Simulation summary

crystal, symmetry, functional, remark, energy of formation [eV per atom]
ZrMoN2, No. 62, r2SCAN meta-GGA, -, -1.3
Hf2W2C3Si, P63/mmc, HSE06 hybrid DFT, -, -0.3
Mg5In6Ga, Immm, MACE-MPA-0 (machine-learned potential), -, -0.1
Pb2Sn2SeTe3, No. 166, r2SCAN meta-GGA, -, -0.4
Sc2SSe2, No. 71, DFT (PBEsol), -, -1.8
V2In, No. 139, PET-OMat-S (machine-learned potential), -, 0.1
In2TaNbN4, No. 187, WC, doubtful: it includes the strain energy of another functional's geometry, -0.4
Rh4CoGa5, No. 123, r2SCAN meta-GGA, doubtful, -0.6